Computed values

## 3C-SiC [F-43m], Co on C's site, charge +1, Co relaxed off the site, like an interstitial beside a vacancy, no free-carrier scattering, 1e20 defects/cm³
HSE06 (partly with r2SCAN force constants) + T-matrix and Boltzmann transport results
remark: the same calculation in r2SCAN missed its lab check on dopants that give free carriers; may not be converged in the phonon mesh; from a small supercell, whose images affect the defect strongly; rough, as a distortion around the defect is nearly unstable
phonon thermal conductivity at 300 K with the defect's mass mismatch but unchanged force constants: 277 W/m·K